harmonic transition-state theory on optB88-vdW//rev-vdW-DF2 predicts that the CHCHCCH + O → CHCCHC + OH reaction with all species adsorbed on Ir(100) (remark: the same calculation in rev-vdW-DF2 missed its lab check on barriers) has a log10 of the forward rate constant in s⁻¹ (200 °C, per site at unit coverages) of 2.5, a log10 of the forward rate constant in s⁻¹ (300 °C, per site at unit coverages) of 4.3, a log10 of the forward rate constant in s⁻¹ (400 °C, per site at unit coverages) of 5.6 and a log10 of the backward rate constant in s⁻¹ (300 °C, per site at unit coverages) of 6.0.